Within ωB97X-D3(BJ), the gas-phase reaction MoOF4 + Si(OCH3)(OSiH3)3 → MoO(CH3O)F3 + SiF(OSiH3)3 (second reactant: a molecular model of a methoxy group; surface modeled: silica) is found to have a ΔSr(T = 298 K, P = 1 bar) of 0.0 J/(mol K).

A vacancy on the Ge sublattice complexed with Ge-site As in tetragonal GeO₂ (charge -2, spin 1/2, about C1 symmetry, nucleus: Ge with 6 O at 1.87 to 1.92 Å, 1.92 Å from the atom with the most spin) was studied in DD-PBE0 on HSE06 geometries (remark: the isotropic part lacks core polarization), where its a_iso(⁷³Ge) equals 10.9 MHz and its b(⁷³Ge) (hyperfine tensor with A∥ = a + 2b) equals 0.27 MHz.

Within transition-state theory with Eckart tunneling on PBE0-D3(BJ)//ωB97X-D3(BJ), the gas-phase oxidative addition Pt(CH3)2(cod) + H2S → PtH(CH3)2(cod)(SH) (cod: 1,5-cyclooctadiene) (remark: the same calculation in ωB97M-V missed its lab check on rates; part of the path wasn't followed, so the barrier may be higher; may be far slower at low pressure) is found to have a log₁₀ of the second-order rate constant (cm³ molecule⁻¹ s⁻¹) in the infinite-pressure limit at 100 °C of -26.1, a log₁₀ of the second-order rate constant (cm³ molecule⁻¹ s⁻¹) in the infinite-pressure limit at 200 °C of -23.5, a log₁₀ of the second-order rate constant (cm³ molecule⁻¹ s⁻¹) in the infinite-pressure limit at 300 °C of -21.7 and a log₁₀ of the second-order rate constant (cm³ molecule⁻¹ s⁻¹) in the infinite-pressure limit at 400 °C of -20.5.

a single chromium adatom on a bare GaN(101̄0) surface was studied in transition-state theory on HSE06//r2SCAN+rVV10 with r2SCAN+rVV10's prefactor (remark: the same calculation in r2SCAN+rVV10 missed its lab check on barriers; the adatom is metastable, as it's lower once it enters or rearranges the surface; assumes that the spin changes freely along the path), where its hopping rate per path in the second easiest direction at 25 °C equals 2.2e-08 s⁻¹, its hopping rate per path in the second easiest direction at 100 °C equals 0.00030 s⁻¹, its hopping rate per path in the second easiest direction at 250 °C equals 16 s⁻¹ and its hopping rate per path in the second easiest direction at 400 °C equals 6600 s⁻¹.